Computed values

Calculations on loss of one F atom from adsorbed CH3F to the surface, forming CH3* and F*, on Si-terminated WSi2(112) in the tetragonal phase with rev-vdW-DF2 (remark: this method missed its lab check) yield a transition-state energy relative to the adsorbed reactant of 0.46 eV and an E_a,app (from the gas-phase reactant) of 0.24 eV.